Compound  Case  Functional  Hirshfeld charge on each O atom [e]  N Hirshfeld charge [e]  Hirshfeld charge on the C atom not bonded to H [e]  Lowest CH Hirshfeld group charge [e]  Most positive CH group charge (Hirshfeld) [e]  Hirshfeld spin density on each oxygen atom
gaseous PhNO2⁻  doublet, anion of: nitrobenzene  ωB97X-D3(BJ)  -0.37  0.07  -0.03  -0.09  -0.05  0.20